compound & system & functional & remark & quadrupole coupling C_Q of ¹⁷O [MHz] & field-gradient asymmetry η \\
\hline
glassy InGaZnO4 & O atom (bonded to 3 In and 1 Ga; 2.71 Å from the defect) at an O vacancy holding one H (charge -1; as H on metal; the missing O was bonded to 3 In and 1 Ga; nearest metals In at 1.6 Å, In at 1.8 Å, In at 2.2 Å, Zn at 3.5 Å and Ga at 3.6 Å) & DFT (r2SCAN) & such values missed their lab check; a learned potential made the glass; metals trap two of the electrons, and in HSE06 such forms are almost never as stable as charge +1 & 4.97 & 0.81 \\